Computed values

formula, symmetry, case, method, remark, result
monoclinic ordered MgCu₂Si₀.₅Ge₀.₅S₃Se, Cm, external pressure of 20 GPa, WC, -, orientationally averaged effective hole mass (harmonic average) 0.526 mₑ
trigonal S6 Sn1 Zr2, P3̄m1, ε_biax = -1.2% in the (0001) plane, r²SCAN+D3(BJ), -, orientationally averaged effective hole mass (harmonic average) 0.862 mₑ; elastic strain energy 3.650 meV/atom; avg. in-plane stress (+ = tension) -2.108 GPa
monoclinic O2 Si1, P2₁/c, ε_biax = -0.75% in the (100) plane, rev-vdW-DF2, -, orientationally averaged effective hole mass (harmonic average) 2.814 mₑ
monoclinic C2 O4 Sn1, C2/c, ε_biax = -0.5% in the (001) plane, rev-vdW-DF2, doubtful, orientationally averaged effective hole mass (harmonic average) 1.393 mₑ
SrPtF6, Fm-3m, -, LDA, doubtful, orientationally averaged effective hole mass (harmonic average) 5.744 mₑ
HgZn3S3Te, P3m1, -, r2SCAN, doubtful: the gap is so narrow that the bands may be inverted, orientationally averaged effective hole mass (harmonic average) 0.240 mₑ
monoclinic C₃H₉Br₂ISe, C2/c, -, BEEF-vdW, doubtful, orientationally averaged effective hole mass (harmonic average) 4.119 mₑ
Ca1 O1, -, ε_biax = -1.2% in the (110) plane, GLLB-SC, -, orientationally averaged effective hole mass (harmonic average) 1.089 mₑ
rhombohedral Mg4 P3 Rb1, R3̄m, -, r2SCAN, -, orientationally averaged effective hole mass (harmonic average) 0.470 mₑ
rhombohedral Li1 Lu1 S2, R3̄m, ε_biax = -3% in the (0001) plane, r2SCAN, -, orientationally averaged effective hole mass (harmonic average) 0.534 mₑ; elastic strain energy 17.52 meV/atom; avg. in-plane stress (+ = tension) -5.046 GPa
orthorhombic ordered MgSe₀.₁₂₅Te₀.₈₇₅, Pmm2, uniaxially strained by +4.5% along [010], mTASK, -, orientationally averaged effective hole mass (harmonic average) 0.597 mₑ
triclinic C₁₀H₂₄Cu₂N₄O₈, P1̄, external pressure of 0.5 GPa, r²SCAN+D3(BJ), not the ground state; doubtful: two programs disagree under rVV10, orientationally averaged effective hole mass (harmonic average) 3.180 mₑ
triclinic C₇H₃ClN₂O₂, P1̄, -, LDA, doubtful, orientationally averaged effective hole mass (harmonic average) 3.655 mₑ
Ba3AlO4F, I4/mcm, on the lattice of Sr3AlO4F, PBEsol, -, orientationally averaged effective hole mass (harmonic average) 2.106 mₑ
trigonal Ca1 Mn1 O6 W1, P312, -, BEEF-vdW, -, orientationally averaged effective hole mass (harmonic average) 2.072 mₑ; largest single-site spin moment (m_max) 2.768 μB
AuCN, R3m, -, TASK, -, orientationally averaged effective hole mass (harmonic average) 1.634 mₑ
Zr2Sn2S5Se3, P3m1, -, r²SCAN+D3(BJ), -, orientationally averaged effective hole mass (harmonic average) 0.357 mₑ
Li2Ta2SeTe3, P3m1, -, r2SCAN, -, orientationally averaged effective hole mass (harmonic average) 0.731 mₑ; G_VRH 39.45 GPa; VRH Young's modulus 96.91 GPa; elastic constant C11 130.6 GPa; elastic constant C12 31.39 GPa
triclinic C₁₄H₁₂F₁₂I₂N₂, P1̄, -, r²SCAN+D3(BJ), doubtful, orientationally averaged effective hole mass (harmonic average) 6.200 mₑ
monoclinic Ag1 Al1 O8 Se2, C2/m, external pressure of 6 GPa, PBEsol, doubtful, orientationally averaged effective hole mass (harmonic average) 1.883 mₑ
monoclinic C₅H₅Cl₃Hf, P2₁/m, external pressure of 1.5 GPa, rVV10, doubtful, orientationally averaged effective hole mass (harmonic average) 2.658 mₑ
tetragonal O10 Sr4 Zr3, I4/mmm, uniaxially strained by +2% along [100], PBEsol, -, orientationally averaged effective hole mass (harmonic average) 1.419 mₑ; elastic strain energy 4.508 meV/atom; σ_uniaxial (tensile > 0) 5.008 GPa
PtPbH6, R-3m, -, r2SCAN, -, orientationally averaged effective hole mass (harmonic average) 1.147 mₑ
BaYLiSe3, P21/m, -, HSE06, doubtful, orientationally averaged effective hole mass (harmonic average) 0.813 mₑ